At the r2SCAN meta-GGA level, PrZnGa [P6_3/mmc, no. 194] shows a ΔE_f of -0.61 eV per atom.
According to r2SCAN meta-GGA, ZrTa2Mn3 [P4/mmm, no. 123] has a ΔE_f of -0.03 eV per atom.
At the r²SCAN+rVV10 level, Cs2Pb2UTe6 [C2/m] shows a ΔE_f of -0.78 eV per atom.
At the r2SCAN meta-GGA level, VCoRhCu [F-43m] shows a ΔE_f of -0.13 eV per atom.
At the r²SCAN+rVV10 level, C2I2F4 [P2_1/c, no. 14] shows a ΔE_f of -1.01 eV per atom.
According to r2SCAN meta-GGA, CsCo2As2 [I4/mmm, no. 139] has a ΔE_f of -0.37 eV per atom.
At the r²SCAN+rVV10 level, BaPt2BiSb [P2_1/m, no. 11] shows a ΔE_f of -0.78 eV per atom.
At the r²SCAN+rVV10 level, Rb3La2SmTe6 [C2/m] shows a ΔE_f of -1.72 eV per atom.
According to r²SCAN+U+rVV10, CsNa2WBr8 [P-1, no. 2] has a ΔE_f of -1.12 eV per atom.
At the r2SCAN meta-GGA level, ScZr4Zn [P4/mmm, no. 123] shows a ΔE_f of -0.07 eV per atom.
At the r2SCAN meta-GGA level, La3Hf2O4N3 [Imm2, no. 44] shows a ΔE_f of -2.81 eV per atom.
According to r²SCAN+rVV10, Cs3Sr2I2Cl5 [I4/mmm] has a ΔE_f of -2.44 eV per atom.